rock-salt LaSe, at the r2SCAN equilibrium geometry
functional: r2SCAN + Boltzmann transport with a constant mean free path
remark: not checked against measurements; without dispersion, so weakly bound layers or chains may lie too far apart
transverse Lorentz-force magnetoresistance Δρ/ρ (mean over three axes, B × MFP = 100 T nm): 0.21 %
transverse Lorentz-force magnetoresistance Δρ/ρ (mean over three axes, B × MFP = 1000 T nm): 5.2 %
ordinary (orbital) longitudinal magnetoresistance averaged over three axes at a field–mean-free-path product of 100 T nm: 0.16 %
ordinary (orbital) longitudinal magnetoresistance averaged over three axes at a field–mean-free-path product of 1000 T nm: 2.1 %

AlN [P63mc], ordered alloy with In on 1 of 8 Al sites, wurtzite structure, neutral Al7InN8 cell of symmetry P3m1, in tension along [0001], other stresses relaxed
functional: r2SCAN meta-GGA
remark: on a k-mesh that may miss the band edges
theoretical energy gap Eg at 0% elongation (top of the filled states to bottom of the empty states, vanishing if the solute adds free electrons or holes): 3.76 eV
theoretical energy gap Eg at 1% elongation (top of the filled states to bottom of the empty states, vanishing if the solute adds free electrons or holes): 3.68 eV
theoretical energy gap Eg at 2.5% elongation (top of the filled states to bottom of the empty states, vanishing if the solute adds free electrons or holes): 3.54 eV
theoretical energy gap Eg at 5% elongation (top of the filled states to bottom of the empty states, vanishing if the solute adds free electrons or holes): 3.29 eV
theoretical energy gap Eg at 7.5% elongation (top of the filled states to bottom of the empty states, vanishing if the solute adds free electrons or holes): 3.01 eV
theoretical energy gap Eg at 10% elongation (top of the filled states to bottom of the empty states, vanishing if the solute adds free electrons or holes): 2.72 eV

SiO2/Si(001), Si dangling bond (backed by three Si, a model of the Pb1 centre) with N in place of the Si near the interface, 0.7 Å from interface 2 on the Si side
functional: HISS
remark: one site in one model; not checked against measurements
passivation reaction energy (negative if exothermic) exchanging atoms with N2 molecules and Si (Fermi level at mid-gap of Si): -1.16 eV

θ-Al2O3 [C2/m], F on O's site next to interstitial H, in its lowest form at each charge
functional: HSE06 hybrid DFT
remark: not checked against measurements
lowest principal value of the defect elastic dipole, q = -2, Fermi energy at the valence-band maximum (expansion positive): 6.4 eV
elastic dipole tensor, middle principal component, q = -2, EF at VBM, positive if the defect expands the lattice: 12.0 eV
P_max(q = -2, EF = E_VBM), largest eigenvalue of the elastic dipole tensor (positive = expansion): 22.9 eV

amorphous SiO2 with a methylated surface, used as a model of SiOCH, having 2.8 Si-CH3 and 1.4 OH per square nanometer, reaction O-H* + Ru(EtCp)2 → O-Ru(EtCp)* + EtCpH (Ru(EtCp)2 = bis(ethylcyclopentadienyl)ruthenium) at a full inhibitor layer of butylphosphonic acid (bound by BuPO3H2 + OH* → PC4H10O3* + H2O; 0.7 per nm²), 1.45 nm² supercell, gas pressure 10 Pa
functional: transition-state theory on HSE06-D3(BJ)//r2SCAN+rVV10
remark: not checked against measurements; one patch of a glass that a learned potential made; the slab may have a lower form; with estimated vibrations
log10 k_fwd (k_fwd in s⁻¹, adsorbed reactant) at 250 °C: -13.2

gaseous SnH(NH2), name: amidohydridotin
functional: ωB97M-V//ωB97X-D3(BJ)
ground-state 2S + 1 value: 1

interstitial hydrogen in amorphous gallium zinc oxide (Ga:Zn = 1:5)
functional: r2SCAN meta-GGA
remark: a learned potential made the glass; not checked against measurements; leaves out levels buried in the valence band; some of its traps are shallow in r2SCAN, and may ionise in a larger cell
standard deviation over sites of the filled Kohn-Sham defect level (charge -1, as a hydroxyl beside two trapped electrons): 0.33 eV

amorphous Si40O40N18C10H14 cell representing SiOCN with 11 at.% H, reaction Si-C + H2O → Si-OH + H-C of one molecule with one Si-C bond, at one 1.88 Å bond picked as typical, with the attacked Si bonded to 2 O, 1 N and 1 C, and the leaving C to 4 Si at angles of 105°, 111° and 122° to the bond, at the transition state
functional: r2SCAN+rVV10
remark: the glass is a bond-switching model
Bader charge on Si at the site of attack: 3.13 e
q_Bader(leaving C): -2.52 e
net atomic charge of the molecule's O from Bader analysis: -1.38 e
QTAIM charge of the transferred H atom: 0.43 e

single water molecule incorporated molecularly or as two hydroxyl groups in amorphous indium gallium zinc oxide (In:Ga:Zn = 1:3:2), at a site beside a void where it rests at charge 0 as two hydroxyls, with O bonded to Zn at 2.03 Å, Zn at 2.07 Å, In at 2.17 Å, and O bonded to Zn at 1.98 Å, Ga at 2.03 Å, Fermi level at the conduction band minimum, against water vapour
functional: DD-PBE0
remark: a learned potential made the glass; not checked against measurements, and a related check on crystals missed; without dispersion; one site in one model; includes a lasting rearrangement of the glass
formation energy in charge state 0: -0.84 eV

P substitutional at the Te site of freestanding single-layer GaTe
functional: rev-vdW-DF2
remark: a lower bound, as the guest's own compounds aren't counted; not checked against measurements
E_f (q = 0), Ga-rich, μ_P from black P: 0.48 eV
E_f (q = 0), Te-rich, μ_P from black P: 1.05 eV

gas-phase dissociation PH2(NMe2)⁺ → PH(NMe2) + H⁺
functional: ωB97M-V//ωB97X-D3(BJ)
remark: not checked against measurements
E_diss at 0 K: 8.75 eV

amorphous In-Ga-Zn-O (In:Ga:Zn = 2:2:1), O atom (bonded to 2 In and 1 Ga; 2.72 Å from the defect) at interstitial H (charge -1; as H on metal; nearest metals In at 1.9 Å, In at 2.0 Å, Ga at 2.8 Å, Ga at 3.0 Å and In at 3.3 Å)
functional: r2SCAN meta-GGA
remark: such values missed their lab check; a learned potential made the glass; usually not the lowest form at this charge
¹⁷O QCC (C_Q): 6.09 MHz
asymmetry parameter η of the electric field gradient tensor: 0.57

H-covered Si(001)-2×1, reaction SiHCl3(g) + H* → SiHCl2* + HCl(g) (exchange with a surface group; the two bonds swap partners) at a surface Ge atom next to Si, 2.36 nm² cell
functional: rev-vdW-DF2//r2SCAN+rVV10
remark: not checked against measurements
forward reaction barrier from the adsorbed state: 1.61 eV
relative energy of the transition state (zero = separated reactants): 1.34 eV
activation energy of the reverse reaction starting from the adsorbed products: 1.11 eV
Ea,overall incl. desorption (largest energy increase from any state to a later one): 1.61 eV

CoSi [P213], fluorine interstitial defect (F_i), energetically preferred site, F with 2 Si and 2 Co neighbors, HF as the F source, H2 released
functional: r2SCAN+rVV10 on rescaled r2SCAN geometries
remark: not checked against measurements
solution energy E_sol excluding zero-point energy: 5.65 eV
ZPE-corrected solution energy (ZPE from r2SCAN): 5.61 eV

aqueous complexation reaction [Fe(NH3)3(H2O)3]3+ + NH3 = [Fe(NH3)4(H2O)2]3+ + H2O
functional: PBE0-D3(BJ)/SMD//B3LYP-D4 with no outer waters
remark: the same calculation in ωB97M-V/SMD missed its lab check; the method's mean absolute error on like measurements is 8.8 log units
common logarithm of the equilibrium binding constant at 25 °C: 5.2

trigonal Te, ruthenium interstitial defect (Ru_i)
functional: DD-RSH-CAM
remark: an unsure finite-size correction; a lower state may be missing; a charge may not be stable; this method missed its lab check on levels
ZPL position for electron capture by a center of charge +1: 0.26 eV
relaxation energy for electron capture in charge state +1: 0.08 eV
luminescence band maximum for radiative capture of an electron by the defect with charge +1: 0.18 eV
full width at half maximum of the emission band at 300 K for electron capture at charge +1: 0.15 eV